Simulation summary

* Imma Zn2SnO4(100) [spinel (110)] on Fddd BaAu2P4(001): r²SCAN+rVV10 ideal work of separation (W_sep) 1.26 J/m2, shortest interatomic distance across the interface 2.41 Å, interface dipole potential 2.19 eV
* Y2MoO6(100)/MgIn2S4(100): r²SCAN+rVV10 ideal work of separation (W_sep) 0.90 J/m2, interface dipole potential -0.47 eV